Formula	Case	Functional	Remark	Result
amorphous In-Ga-Zn-O (In:Ga:Zn = 1:3:2)	O vacancy (charge +1; the missing O was bonded to 1 In and 2 Ga; nearest metals Ga at 1.8 Å, Ga at 1.9 Å, In at 2.7 Å, Zn at 3.4 Å and In at 3.5 Å)	r2SCAN meta-GGA	not checked against measurements; a learned potential made the glass; this form is never the stable one in HSE06	standard deviation σ of the entire In, Ga and H hyperfine pattern in ESR 46.5 mT; overall ESR hyperfine broadening from In, Ga and H nuclei (standard deviation σ, single dominant nucleus excluded) 32.8 mT; PR_spin (fraction of cell, ≈170 atoms) 0.053
amorphous In-Ga-Zn-O (In:Ga:Zn = 2:1:3)	O vacancy (charge +1; the missing O was bonded to 2 In, 1 Ga and 1 Zn; nearest metals In at 1.9 Å, Zn at 2.2 Å, Ga at 2.3 Å, In at 2.8 Å and Zn at 3.7 Å)	r2SCAN meta-GGA	not checked against measurements; a learned potential made the glass; this form is never the stable one in HSE06	standard deviation σ of the entire In, Ga and H hyperfine pattern in ESR 265.7 mT; overall ESR hyperfine broadening from In, Ga and H nuclei (standard deviation σ, single dominant nucleus excluded) 19.0 mT; PR_spin (fraction of cell, ≈160 atoms) 0.060
In-Ga-O in the amorphous phase (In:Ga at. ratio 1:1)	O vacancy (charge +1; the missing O was bonded to 3 In and 1 Ga; nearest metals Ga at 2.1 Å, In at 2.1 Å, In at 2.3 Å, In at 2.5 Å and Ga at 3.3 Å)	HSE06 on r2SCAN geometries	not checked against measurements; a learned potential made the glass; this form is never the stable one in HSE06	standard deviation σ of the entire In, Ga and H hyperfine pattern in ESR 245.4 mT; overall ESR hyperfine broadening from In, Ga and H nuclei (standard deviation σ, single dominant nucleus excluded) 44.8 mT; PR_spin (fraction of cell, ≈180 atoms) 0.048
amorphous form of InGaZnO4	O vacancy holding one H (charge 0; as H on metal; the missing O was bonded to 1 Ga and 2 Zn; nearest metals Ga at 1.7 Å, Zn at 2.1 Å, In at 2.6 Å, Zn at 3.0 Å and Zn at 3.4 Å)	LAK on r2SCAN geometries	not checked against measurements; a learned potential made the glass; this form is never the stable one in HSE06	standard deviation σ of the entire In, Ga and H hyperfine pattern in ESR 824.8 mT; overall ESR hyperfine broadening from In, Ga and H nuclei (standard deviation σ, single dominant nucleus excluded) 12.4 mT; PR_spin (fraction of cell, ≈170 atoms) 0.026
amorphous In-Ga-Zn-O (In:Ga:Zn = 1:3:6)	O vacancy (charge +1; the missing O was bonded to 2 Ga and 1 Zn; nearest metals Ga at 1.6 Å, Ga at 1.8 Å, Zn at 2.5 Å, Ga at 3.4 Å and Zn at 3.5 Å)	r2SCAN meta-GGA	not checked against measurements; a learned potential made the glass; this form is never the stable one in HSE06	standard deviation σ of the entire In, Ga and H hyperfine pattern in ESR 41.3 mT; overall ESR hyperfine broadening from In, Ga and H nuclei (standard deviation σ, single dominant nucleus excluded) 18.7 mT; PR_spin (fraction of cell, ≈150 atoms) 0.061
amorphous In-Ga-Zn-O (In:Ga:Zn = 5:1:3)	O vacancy (charge +1; the missing O was bonded to 1 In, 1 Ga and 1 Zn; nearest metals Ga at 1.6 Å, Zn at 1.7 Å, In at 2.3 Å, Zn at 3.4 Å and In at 3.5 Å)	r2SCAN meta-GGA	not checked against measurements; a learned potential made the glass; it may ionize in a larger cell; this form is never the stable one in HSE06	standard deviation σ of the entire In, Ga and H hyperfine pattern in ESR 48.2 mT; overall ESR hyperfine broadening from In, Ga and H nuclei (standard deviation σ, single dominant nucleus excluded) 13.4 mT; PR_spin (fraction of cell, ≈170 atoms) 0.052
In-Zn-O in the amorphous phase (In:Zn at. ratio 2:1)	O vacancy (charge +1; the missing O was bonded to 2 In and 2 Zn; nearest metals In at 1.8 Å, Zn at 2.3 Å, Zn at 2.6 Å, In at 2.6 Å and Zn at 3.3 Å)	HSE06 on r2SCAN geometries	not checked against measurements; a learned potential made the glass; it may ionize in a larger cell; this form is never the stable one in HSE06	standard deviation σ of the entire In, Ga and H hyperfine pattern in ESR 463.8 mT; overall ESR hyperfine broadening from In, Ga and H nuclei (standard deviation σ, single dominant nucleus excluded) 13.4 mT; PR_spin (fraction of cell, ≈170 atoms) 0.035
amorphous In-Ga-Zn oxide (In:Ga:Zn = 1:2:1)	O vacancy (charge +1; the missing O was bonded to 1 In, 1 Ga and 1 Zn; nearest metals Ga at 1.9 Å, Zn at 2.0 Å, In at 2.9 Å, Ga at 3.1 Å and Ga at 3.2 Å)	r2SCAN meta-GGA	not checked against measurements; a learned potential made the glass; this form is never the stable one in HSE06	standard deviation σ of the entire In, Ga and H hyperfine pattern in ESR 91.8 mT; overall ESR hyperfine broadening from In, Ga and H nuclei (standard deviation σ, single dominant nucleus excluded) 7.9 mT; PR_spin (fraction of cell, ≈170 atoms) 0.032
amorphous In-Ga-Zn-O (In:Ga:Zn = 1:1:4)	interstitial H (charge 0; as H on metal; nearest metals Zn at 1.8 Å, Zn at 2.0 Å, In at 2.4 Å, Zn at 2.6 Å and In at 3.0 Å)	HSE06 on r2SCAN geometries	not checked against measurements; a learned potential made the glass; the structure isn't a minimum in HSE06; this form is never the stable one in HSE06	standard deviation σ of the entire In, Ga and H hyperfine pattern in ESR 16.8 mT; overall ESR hyperfine broadening from In, Ga and H nuclei (standard deviation σ, single dominant nucleus excluded) 11.2 mT; PR_spin (fraction of cell, ≈160 atoms) 0.040
amorphous In-Ga-Zn-O (In:Ga:Zn = 1:1:2)	O vacancy (charge +1; the missing O was bonded to 1 In, 1 Ga and 2 Zn; nearest metals In at 1.6 Å, Zn at 2.3 Å, Zn at 2.5 Å, Ga at 2.7 Å and Zn at 3.5 Å)	LAK on r2SCAN geometries	not checked against measurements; a learned potential made the glass; this form is never the stable one in HSE06	standard deviation σ of the entire In, Ga and H hyperfine pattern in ESR 555.1 mT; overall ESR hyperfine broadening from In, Ga and H nuclei (standard deviation σ, single dominant nucleus excluded) 2.6 mT; PR_spin (fraction of cell, ≈160 atoms) 0.034
amorphous In-Ga-Zn-O (In:Ga:Zn = 2:1:1)	O vacancy (charge +1; the missing O was bonded to 3 In and 1 Zn; nearest metals In at 1.4 Å, In at 2.5 Å, In at 2.6 Å, Zn at 2.6 Å and Zn at 3.6 Å)	r2SCAN meta-GGA	not checked against measurements; a learned potential made the glass; it may ionize in a larger cell; this form is never the stable one in HSE06	standard deviation σ of the entire In, Ga and H hyperfine pattern in ESR 396.7 mT; overall ESR hyperfine broadening from In, Ga and H nuclei (standard deviation σ, single dominant nucleus excluded) 65.8 mT; PR_spin (fraction of cell, ≈170 atoms) 0.073
amorphous form of Ga2O3	O vacancy (charge +1; the missing O was bonded to 3 Ga; nearest metals Ga at 1.9 Å, Ga at 2.0 Å, Ga at 2.2 Å, Ga at 3.1 Å and Ga at 3.3 Å)	LAK on r2SCAN geometries	not checked against measurements; a learned potential made the glass; this form is never the stable one in HSE06	standard deviation σ of the entire In, Ga and H hyperfine pattern in ESR 110.1 mT; overall ESR hyperfine broadening from In, Ga and H nuclei (standard deviation σ, single dominant nucleus excluded) 6.4 mT; PR_spin (fraction of cell, ≈180 atoms) 0.028